DFT results

We ran HSE06 on the (11-20) face of Sc2N [R-3m] (slab thickness = 4.8 Å) and found that its workfunction is 3.15 eV.
When a thin (100)-oriented layer of LaRhSb2 (film thickness ~13 Å, plane indexed on the ordered lattice, Ce replacing the outermost La atoms) is calculated with r2SCAN (remark: doubtful), the workfunction is 3.75 eV.
When the (10-10) face of ScZrIn [P6_3/mmc] (slab thickness = 8.6 Å) is calculated with HSE06, the workfunction is 3.65 eV.
We ran r2SCAN+rVV10 on the (10-10) face of TiNi3Zn2 [P-3m1] (slab thickness = 10.6 Å) and found that its workfunction is 4.04 eV.
We ran r2SCAN+D3(BJ)-ATM on the (11-20) face of Nb4AlGeC2 [P-6m2] (slab thickness = 4.7 Å) and found that its workfunction is 3.87 eV.
When the (010) face of RhSn4 [Ccce] (slab thickness = 11.5 Å) is calculated with mTASK, the workfunction is 4.07 eV.
When the (0001) face of V3N2 [R-3c] (slab thickness = 9.4 Å) is calculated with OFR2, the workfunction is 5.07 eV.
When the (11-20) surface of AuCoO2 [R-3m] (12.9 Å film) is calculated with PBEsol (remark: doubtful), the workfunction is 4.85 eV.
When a two-dimensional structure of TaGeTe4 [Cmc2_1] (N = 2 layers) is calculated with HSE06+D3(BJ), the workfunction is 4.62 eV.
We ran HSE06 on the (100) face of Nb2Te3 [C2/m] (slab thickness = 6.2 Å) and found that its workfunction is 4.73 eV.
When the (100) face of CaPt2GeSi [P4/nmm] (slab thickness = 8.5 Å) is calculated with PBEsol, the workfunction is 4.19 eV.
We ran SOGGA on the (110) face of Ta3WMn2 [P4/mmm] (slab thickness = 8.7 Å) and found that its workfunction is 4.71 eV.